Simulation summary

[r2SCAN] a-InGaZnO4, O atom (bonded to 2 In, 1 Ga and 1 Zn; 3.33 Å from the defect) at interstitial H (charge +1; as a hydroxyl; nearest metals Ga at 2.5 Å, Zn at 2.5 Å, Zn at 2.7 Å, Ga at 2.8 Å and Ga at 3.0 Å) (remark: such values missed their lab check; a learned potential made the glass; includes a lasting rearrangement of the glass): quadrupole coupling C_Q of ¹⁷O = -2.95 MHz, field-gradient asymmetry η = 0.85
[r2SCAN+rVV10] a-SiO2 slab with 4.1 surface OH per nm², reaction O-H* + Hf(NMe2)4 → O-Hf(NMe2)3* + HNMe2 (Hf(NMe2)4 = tetrakis(dimethylamido)hafnium) at a full inhibitor layer of benzotriazole (bound by benzotriazole + OH* → C6H4N3* + H2O; 2.1 per nm²), lateral cell area: 1.45 nm² (remark: not checked against measurements; one patch of a glass that a learned potential made; the slab has a lower form): transition-state energy (relative to the separated reactants) = -0.41 eV, activation barrier (from the adsorbed state) = 0.45 eV, reaction energy (from the separated reactants to the adsorbed products) = -2.09 eV, reaction energy (from the separated reactants to the separated products) = -1.42 eV